Simulation summary

| Formula | Case | Method | Remark | Quadrupole coupling C_Q of ²H [MHz] | Field-gradient asymmetry η |
|---|---|---|---|---|---|
| InGaZnO4 with an amorphous structure | H atom (of a hydroxyl; nearest O at 0.988 and 1.72 Å; its O has Zn at 2.07 Å (which has 5 O), Zn at 2.09 Å (5 O), In at 2.26 Å (7 O)) at interstitial H (charge +1; as a hydroxyl; nearest metals Zn at 2.2 Å, Zn at 2.4 Å, Zn at 2.7 Å, In at 2.7 Å and In at 2.9 Å) | HSE06 on r²SCAN geometries | such values missed their lab check, which had only other elements; a learned potential made the glass | 0.224 | 0.03 |